1. Ca6La3AlGa2N3 [C2/m]: HSE06 average DOS within approximately ±0.4 eV of the Fermi level 0.603 states/eV per atom, ΔE_mix vs. P4/mmm Ca2LaAlN and P4/mmm Ca2LaGaN 0.380 meV/atom
2. Hf3AuN [Pm-3m]: PBEsol average DOS within approximately ±0.4 eV of the Fermi level 0.557 states/eV per atom, shear modulus (VRH average) 92.44 GPa, VRH-averaged elastic modulus E 238.3 GPa, C11 356.8 GPa, C12 103.8 GPa, C44 74.79 GPa